transition-state theory on r2SCAN+rVV10 gives a single Rh adatom on Ru(0001) (remark: this method missed its lab check on barriers) a rate constant k$_{hop}$(25 °C) per path, easiest direction of 640000 s⁻¹, a rate constant k$_{hop}$(100 °C) per path, easiest direction of 1.4e+07 s⁻¹, a rate constant k$_{hop}$(250 °C) per path, easiest direction of 5e+08 s⁻¹ and a rate constant k$_{hop}$(400 °C) per path, easiest direction of 3.6e+09 s⁻¹.